Computed values

With HSE06-D3(BJ)//r2SCAN+rVV10, we obtain for the reaction O-AlCl(OH)* + H2O → O-Al(OH)2* + HCl (co-reactant's ligand exchange; following O-H* + AlCl3 → O-AlCl2* + HCl and then O-AlCl2* + H2O → O-AlCl(OH)* + HCl; the grafted Al is bonded to one O and one OH of the surface) on (101)-oriented alpha-cristobalite SiO2 with a silanol number of 4.9 OH/nm2 (all single silanols) (in-plane supercell area of 1.63 nm²) (remark: not checked against measurements) an energy of adsorption of the unreacted species (exothermic taken as negative) of -0.93 eV, an E(separated products) − E(separated reactants) of 0.42 eV, a ΔE (separated reactants → adsorbed products, before desorption) of -0.14 eV and an energy of desorption of the volatile reaction product of 0.56 eV.